DFT results

rev-vdW-DF2 predicts that the band of the Si-O stretch of OH bonded to Ru and Si (one mode per cell) at the reacting site before the step O-H* + O-Ru(EtCp)* → (O)2Ru* + EtCpH (earlier: Ru(EtCp)(dmpd) binds at O-H and loses dmpd as Hdmpd; dmpd = 2,4-dimethylpentadienyl) on amorphous SiO<sub>2</sub> with a surface OH density of 4.1 nm⁻² (computational cell 1.5 nm² in area) (remark: such values missed their lab check in r2SCAN+rVV10; one small patch, and a learned potential made the glass) has a harmonic wavenumber of 843 cm-1.